| Compound | Symmetry | Theory | Superconducting temperature at other mu star (0.10) [K] | Superconducting temperature at other mu star (0.16) [K] |
|---|---|---|---|---|
| Pt2Ge | I4/mmm | r2SCAN | 0.00 | 0.00 |
| C40 tantalum disilicide | - | PBEsol + SOC | 1.0 | 0.14 |
| InRh3Sc2 | P-3m1 | r2SCAN | 0.00 | 0.00 |
| Zr3RhIrIn3 | P-6 | PBEsol + SOC | 0.00 | 0.00 |
| IrLaGe3 | I4mm | PBEsol + SOC | 0.00 | 0.00 |
| ZnCaGe | P-6m2 | r2SCAN | 1.6 | 0.50 |
| Ta2ZrN | P4/nmm | r2SCAN | 3.0 | 1.2 |
| Ba2PdCuP2 | P-6m2 | r2SCAN | 0.00 | 0.00 |
| La4SiSe2S | P2/m | r2SCAN | 0.00 | 0.00 |
| Ti5C4O | R-3m | r2SCAN | 32 | 22 |
| η-Al2NiTi3O | - | r2SCAN | 1.2 | 0.17 |
| CuLa | Pnma | r2SCAN | 0.71 | 0.16 |
| NiLuGe2 | Cmcm | r2SCAN | 1.5 | 0.47 |
| NiYC2 | Amm2 | r2SCAN | 3.4 | 1.2 |
| Rh2P | Fm-3m | r2SCAN | 0.00 | 0.00 |
| AlCuYb | P-62m | r2SCAN | 0.00 | 0.00 |